DFT results

| Formula | Case | Functional | Remark | Reaction enthalpy at 298 K [eV] |
|---|---|---|---|---|
| reaction MoBr4(g) + CH3OH(g) → Mo(s) + CO(g) + 4 HBr(g) | - | ωB97M-V with measured sublimation enthalpies | this method missed its lab check | 0.70 |
| reaction Ru(tmm)(CO)3(g) + 3 O2(g) → Ru(s) + 2 CO2(g) + 5 CO(g) + 3 H2(g) | tmm: trimethylenemethane | ωB97M(2) with measured sublimation enthalpies | the same calculation in ωB97M-V missed its lab check | -9.19 |